Calculated properties

compound & case & functional & remark & result \\
\hline
elementary step HCHO* → HCO* + H* on PF$_{3}$-covered Ir(111) with 2.9 preadsorbed PF$_{3}$ per nm² & 1.03 nm² cell & harmonic transition-state theory on RPBE//rev-vdW-DF2 & the saddle is mainly another motion than the bond's breaking & log10 of the rate constant of the forward reaction in s⁻¹ at 200 °C 12.2; log10 of the rate constant of the forward reaction in s⁻¹ at 300 °C 12.3; log10 of the rate constant of the forward reaction in s⁻¹ at 400 °C 12.4; base-10 logarithm of the per-site reverse rate constant in s⁻¹ at 300 °C and unit coverages 5.4 \\
reaction Ru(Me-amd)2(CO)2* + O* → Ru(CH3NC(CH3)NCH2)(Me-amd)(CO)2* + OH* on Ru(0001) precovered with 7.5 O per nm² & 1.59 nm² cell, Me-amd: N,N'-dimethylacetamidinate & harmonic transition-state theory on RPBE//rev-vdW-DF2 & may be too fast, as any rise to the separated fragments isn't counted & log10 of the forward rate constant in s⁻¹ at 200 °C, per site at unit coverages -5.4; log10 of the forward rate constant in s⁻¹ at 300 °C, per site at unit coverages -2.3; log10 of the forward rate constant in s⁻¹ at 400 °C, per site at unit coverages 0.0 \\
elementary step MoCl$_{4}$* → MoCl$_{3}$* + Cl* on CH$_{3}$-covered Mo(321) with 7.2 preadsorbed CH$_{3}$ per nm² & 1.11 nm² cell & harmonic transition-state theory on r2SCAN+rVV10//rev-vdW-DF2 & the same calculation in rev-vdW-DF2 missed its lab check on clean surfaces' barriers; the layer rearranges into a higher form than its reference, and a lower one may exist; an adsorbed state may be short-lived; the saddle has no imaginary mode on a rigid slab; the search may have missed a lower arrangement of the layer; may be too fast, as any rise to the separated fragments isn't counted & log10 of the rate constant of the forward reaction in s⁻¹ at 200 °C 9.8; log10 of the rate constant of the forward reaction in s⁻¹ at 300 °C 10.3; log10 of the rate constant of the forward reaction in s⁻¹ at 400 °C 10.7 \\
reaction Rh(MeCp)(chd)* + O* → Rh(MeCp)* + cyclo[CH(O)CHCH2CH2CHCH]* on Rh(100) & chd: 1,3-cyclohexadiene & harmonic transition-state theory on r2SCAN+rVV10//rev-vdW-DF2 & the same calculation in rev-vdW-DF2 missed its lab check on barriers; an adsorbed state has a lower form, perhaps behind a barrier; the path may rise further; only an estimate, as no saddle converged & log10 of the forward rate constant in s⁻¹ at 200 °C, per site at unit coverages 5.1; log10 of the forward rate constant in s⁻¹ at 300 °C, per site at unit coverages 6.2; log10 of the forward rate constant in s⁻¹ at 400 °C, per site at unit coverages 7.0 \\